1. α-cristobalite SiO2(101) with 4.9 single silanols per nm², band of the O-H stretch of hydrogen-bonded OH bonded to Hf and Si (one mode per cell) at the reacting site before the step O-HfBr3* + H2O → O-HfBr2(OH)* + HBr (earlier: HfBr4 binds at O-H and loses Br as HBr), 1.6 nm² cell: r2SCAN+rVV10 (remark: such values missed their lab check in r2SCAN+rVV10; rough for a hydrogen-bonded group) anharmonic wavenumber (Morse estimate) 3296 cm-1
2. hydroxylated α-Al₂O₃(0001) (15.3 bridging OH/nm²), band of the O-H stretch of hydrogen-bonded OH bonded to two Al (2 modes per cell) at the reacting site before the step O-H* + (O)2MoF4* → (O)3MoF3* + HF (earlier: MoF6 binds at O-H and loses F as HF, then the grafted group loses F as HF to another O-H), A_cell = 1.4 nm²: r2SCAN+rVV10 (remark: such values missed their lab check in r2SCAN+rVV10; rough for a hydrogen-bonded group) anharmonic wavenumber (Morse estimate) 3441 cm-1